DFT results

[HSE06] Hf3NiPdPtAlSnSb [Cm]: calculated bandgap energy = 0.75 eV
[an estimate of Ce³⁺'s light (r2SCAN+U ΔSCF and a learned potential's force constants, scaled to measurement)] Ba2Ca2MgSi2N6 [C2/c]: estimated Ce³⁺ 5d–4f photoluminescence (PL) energy = 1.36 eV